With DFT-r2SCAN, we obtain for BaNi2S3 (space group #63) a formation energy of -1.07 eV/atom.
With DFT-HSE06, we obtain for CrTiTaO6 (space group P42nm) a computed least direct gap of 3.64 eV and a computed band gap with spin-orbit coupling of 3.57 eV.
With DFT-r2SCAN, we obtain for YZn10Ga2 (space group Fmmm) a width of hyperbolic range of 0.00 eV and a mean interband ε2 from 800 to 2500 nm of 55.
Calculations on Sr3CaAu (space group #8) with DFT-r2SCAN yield a plasma frequency of 1.70 eV, a rms Fermi velocity of 2.31 ×10⁵ m/s, a resistivity times mean free path of 44.8 ×10⁻¹⁶ Ω m², a lowest plasma frequency of 1.47 eV, a highest plasma frequency of 1.89 eV and a resistivity times mean free path along best axis of 39.6 ×10⁻¹⁶ Ω m².